DFT results

According to transition-state theory on rev-vdW-DF2//r2SCAN+rVV10, the reaction [C4H12NSi]* + Ru(dmbd)(CO)3 → [C4H12NSi]Ru(dmbd)(CO)2* + CO (Ru(dmbd)(CO)3 = tricarbonyl(2,3-dimethylbutadiene)ruthenium) at a full inhibitor layer of bis(dimethylamino)dimethylsilane (bound by SiMe2(NMe2)2 + H* → SiC4H12N* + C2H7N; 0.7 per nm²) on methylated a-SiO2 slab modeling SiOCH, bearing 2.8 Si-CH3 groups and 1.4 OH groups per nm² (surface cell area 1.45 nm², p = 10 Pa) (remark: not checked against measurements; an unconfirmed saddle; one patch of a glass that a learned potential made; the slab may have a lower form; with estimated vibrations) has an Arrhenius activation energy of the surface reaction starting from the adsorbed state at 250 °C of 1.69 eV, a decadic logarithm of the rate coefficient in s⁻¹ for reaction out of the adsorbed state at 250 °C of -4.4, a decadic logarithm of the reverse reaction rate constant, k in s⁻¹, at 250 °C of 8.3 and a log10 γ (γ = reaction probability per collision) at 250 °C of -18.7.

At the transition-state theory on ωB97M-V//r2SCAN+rVV10 level, the reaction Ru(tmm)(CO)3 → Ru(tmm)(CO)2* + CO (Ru(tmm)(CO)3 = tricarbonyl(trimethylenemethane)ruthenium) on a-Si3N4 surface at coverages of 4.3 nm⁻² for F and 4.3 nm⁻² for NH (surface cell area 1.16 nm², p = 10 Pa) (remark: r2SCAN+rVV10 missed its lab check on sticking probabilities; its edge-sharing tetrahedra may be unusually reactive; one patch of a glass that a learned potential made; the slab has a lower form; with estimated vibrations) shows an Arrhenius activation energy of the surface reaction starting from the adsorbed state at 250 °C of 2.08 eV, a decadic logarithm of the rate coefficient in s⁻¹ for reaction out of the adsorbed state at 250 °C of -6.8, a decadic logarithm of the reverse reaction rate constant, k in s⁻¹, at 250 °C of 2.0 and a log10 γ (γ = reaction probability per collision) at 250 °C of -17.9.